When a Ga atom (bonded to 4 O at 1.83 to 1.97 Å) in InGaZnO₄ (amorphous, low density, 4.75 g/cm³) (quenched sample no. 8, free of defects) is calculated with LAK on r²SCAN geometries (remark: such values missed their lab check; a learned potential made the glass), the ⁷¹Ga quadrupolar coupling constant C_Q is 21.9 MHz.